With r²SCAN, we obtain for tetragonal tungsten(VI) oxide (space group No. 130) (remark: doubtful) a mean distance to the nearest neighbour of 1.817 Å and a shortest distance from W to another atom of 1.739 Å.
With GGA-PBEsol, we obtain for trigonal AuInSb2 (space group No. 156) (on the lattice of InGaSb2) a mean distance to the nearest neighbour of 2.699 Å and a mean distance from the Au site to its 4 nearest neighbours of 2.673 Å.
Calculations on orthorhombic Al3AsP2 (space group No. 25) (+2.4% shear strain between [001] and [100]) with GGA-PBE yield a mean distance to the nearest neighbour of 2.395 Å, a shortest distance from P to its first shell of neighbours of 2.380 Å and a longest distance from P to its first shell of neighbours of 2.413 Å.
Calculations on a two-dimensional (2D) nanosheet of indium monosulfide (+3% biaxial strain in its plane) with GGA-PBEsol yield a mean distance to the nearest neighbour of 2.546 Å, a height between the outermost atoms of 5.029 Å, a shortest distance from S to its first shell of neighbours of 2.546 Å and a longest distance from S to its first shell of neighbours of 2.546 Å.
Calculations on tetragonal lithium gallate (space group No. 92) (on the lattice of LiAlO2) with GGA-PBEsol yield a mean distance to the nearest neighbour of 1.830 Å and a mean distance from the Ga site to its 4 nearest neighbours of 1.834 Å.
With r²SCAN, we obtain for tetragonal F2SSn (space group No. 123) (remark: doubtful) a mean distance to the nearest neighbour of 2.156 Å, a lattice constant a of 4.165 Å and a mean distance from the Sn site to its 4 nearest neighbours of 2.082 Å.
With GGA-PBEsol, we obtain for trigonal CaCd2Sb2 (space group No. 164) (on the lattice of CaZn2Sb2) a mean distance to the nearest neighbour of 2.830 Å and a mean distance from the Cd site to its 4 nearest neighbours of 2.807 Å.
With GGA-PBEsol, we obtain for orthorhombic NbO8W3 (space group No. 65) (on the lattice of NbV3O8) a mean distance to the nearest neighbour of 1.903 Å and a mean distance from the W site to its 6 nearest neighbours of 1.945 Å.
Calculations on trigonal PtSe4V (space group No. 164) (on the lattice of SnPtSe4) with PBE+D3(BJ) yield a mean distance to the nearest neighbour of 2.564 Å and a mean distance from the V site to its 6 nearest neighbours of 2.586 Å.
Calculations on Ga8P7As (space group Cm) (on the lattice of In8P7As) with r²SCAN yield a mean distance to the nearest neighbour of 2.555 Å and a mean distance from the Ga site to its 4 nearest neighbours of 2.568 Å.
Calculations on rhombohedral Li8O6V (space group No. 148) (on the lattice of Li8HfO6) with GGA-PBE yield a mean distance to the nearest neighbour of 1.961 Å and a mean distance from the V site to its 6 nearest neighbours of 2.027 Å.
With GGA-PBE, we obtain for hexagonal CInNbY (space group No. 186) (on the lattice of ScNbInC) a mean distance to the nearest neighbour of 2.423 Å and a mean distance from the Y site to its 3 nearest neighbours of 2.387 Å.
Calculations on orthorhombic CoFe7 (space group No. 71) (+1% biaxial strain in the (001) plane, other dimensions held) with GGA-PBEsol yield a mean distance to the nearest neighbour of 2.427 Å, a shortest distance from Fe to its first shell of neighbours of 2.425 Å and a longest distance from Fe to its first shell of neighbours of 2.445 Å.
Calculations on monoclinic Al2GaInP4 (space group No. 6) (+2.25% shear strain between [001] and [100]) with DFT-LDA yield a mean distance to the nearest neighbour of 2.364 Å, a shortest distance from Ga to its first shell of neighbours of 2.359 Å and a longest distance from Ga to its first shell of neighbours of 2.376 Å.
With GGA-PBEsol, we obtain for hexagonal As7Co9Mg5 (space group No. 174) (on the lattice of Mg5Co9P7) a mean distance to the nearest neighbour of 2.301 Å and a mean distance from the As site to its 9 nearest neighbours of 2.421 Å.
Calculations on trigonal Al6As2PSb3 (space group No. 156) (+2.25% biaxial strain in the (0001) plane, other dimensions held) with GGA-PBEsol yield a mean distance to the nearest neighbour of 2.540 Å, a shortest distance from As to its first shell of neighbours of 2.481 Å and a longest distance from As to its first shell of neighbours of 2.568 Å.
Calculations on Pb2TiSnO6 (space group Pmm2) (+2% biaxial strain in the (100) plane, other dimensions held) with GGA-PBEsol yield a mean distance to the nearest neighbour of 2.059 Å, a shortest distance from Ti to its first shell of neighbours of 1.757 Å and a longest distance from Ti to its first shell of neighbours of 2.032 Å.
With GGA-PBEsol, we obtain for AgCuAu (space group I4mm) (on the lattice of AgCuIn) a mean distance to the nearest neighbour of 2.724 Å and a mean distance from the Au site to its 14 nearest neighbours of 2.961 Å.
Calculations on orthorhombic AlGaN3Y (space group No. 44) (on the lattice of ScGaAlN3) with GGA-PBE yield a mean distance to the nearest neighbour of 2.037 Å and a mean distance from the Y site to its 6 nearest neighbours of 2.249 Å.
Calculations on cubic Rb4S4Se (space group No. 215) (+1.5% shear strain between [110] and [001]) with GGA-PBE yield a mean distance to the nearest neighbour of 2.834 Å, a shortest distance from Se to its first shell of neighbours of 2.427 Å and a longest distance from Se to its first shell of neighbours of 2.437 Å.
Calculations on cubic potassium fluorosilicate (space group No. 225) (+3% uniaxial strain along [111], other dimensions held) with GGA-PBEsol yield a mean distance to the nearest neighbour of 1.966 Å, a shortest distance from K to its first shell of neighbours of 2.882 Å and a longest distance from K to its first shell of neighbours of 2.948 Å.
With GGA-PBEsol, we obtain for rhombohedral Ga2IrPtSc4 (space group No. 166) (+1.6% biaxial strain in the (0001) plane, other dimensions held) a mean distance to the nearest neighbour of 2.813 Å, a shortest distance from Sc to its first shell of neighbours of 2.798 Å and a longest distance from Sc to its first shell of neighbours of 2.881 Å.
Calculations on hexagonal Br2CrP2W (space group No. 187) (on the lattice of WMoP2Br2) with rev-vdW-DF2 yield a mean distance to the nearest neighbour of 2.488 Å and a mean distance from the Cr site to its 6 nearest neighbours of 2.505 Å.
With PBE+D3(BJ), we obtain for MgSn3Zn2O6 (space group Pm) (-1.5% biaxial strain in the (001) plane, other dimensions held) a mean distance to the nearest neighbour of 2.025 Å, a shortest distance from O to its first shell of neighbours of 1.930 Å and a longest distance from O to its first shell of neighbours of 2.270 Å.
With GGA-PBE, we obtain for MgGeV2O8 (space group Amm2) (on the lattice of MgSiV2O8) a mean distance to the nearest neighbour of 1.777 Å and a mean distance from the Ge site to its 4 nearest neighbours of 1.797 Å.
Calculations on a two-dimensional (2D) nanosheet of BiMnS4Sb with GGA-PBE yield a mean distance to the nearest neighbour of 2.661 Å, a height between the outermost atoms of 9.531 Å, a lattice constant a of 3.900 Å and a mean distance from the S site to its first shell of neighbours of 2.714 Å.
Calculations on orthorhombic NbRh (space group No. 51) (+1.5% shear strain between [010] and [100]) with r²SCAN yield a mean distance to the nearest neighbour of 2.724 Å, a shortest distance from Nb to its first shell of neighbours of 2.724 Å and a longest distance from Nb to its first shell of neighbours of 3.011 Å.
Calculations on a two-dimensional (2D) nanosheet of GeSb2Se4 (+0.75% biaxial strain in its plane) with rev-vdW-DF2 yield a mean distance to the nearest neighbour of 2.790 Å, a height between the outermost atoms of 10.45 Å, a shortest distance from Sb to its first shell of neighbours of 2.801 Å and a longest distance from Sb to its first shell of neighbours of 3.005 Å.
With GGA-PBEsol, we obtain for orthorhombic AgMo (space group No. 65) (+2.4% biaxial strain in the (010) plane, other dimensions held) a mean distance to the nearest neighbour of 2.669 Å, a shortest distance from Ag to its first shell of neighbours of 2.669 Å and a longest distance from Ag to its first shell of neighbours of 2.987 Å.
With GGA-PBEsol, we obtain for cubic ruthenium aluminide (space group No. 221) (on the lattice of CoAl) a mean distance to the nearest neighbour of 2.445 Å and a mean distance from the Ru site to its 8 nearest neighbours of 2.445 Å.
Calculations on monoclinic MgO6Si2Zn (space group No. 15) (+1.5% shear strain between [100] and [010]) with r²SCAN yield a mean distance to the nearest neighbour of 1.695 Å, a shortest distance from Zn to its first shell of neighbours of 1.936 Å and a longest distance from Zn to its first shell of neighbours of 2.043 Å.
Calculations on KScTi2O6 (space group Amm2) (on the lattice of KScZr2O6) with r²SCAN yield a mean distance to the nearest neighbour of 1.965 Å and a mean distance from the Ti site to its 6 nearest neighbours of 2.109 Å.